GGA-PBE run on molybdenum tungsten oxide Mo₂WO₉ (P3̄m1) (remark: doubtful: the cell and its end members may not have kept one structure) finished: enthalpy of mixing ΔH_mix from the Pm3̄m end members WO₃ and MoO₃ = 2.536 meV/atom
r²SCAN run on Cd2HgSeTe2 (P3m1) finished: lattice constant a = 4.562 angstrom, unit-cell parameter c = 11.10 angstrom, calculated density = 6.306 g/cm³, nearest-neighbor distance averaged over all atoms = 2.750 angstrom, shortest interatomic distance d_min = 2.651 angstrom